We ran PET-OMAD-S (machine-learned potential) on TaNbN2 [P-6m2, no. 187] (uniaxially strained by +2% along [0001]) and found that its V/N is 10.8 A^3/atom.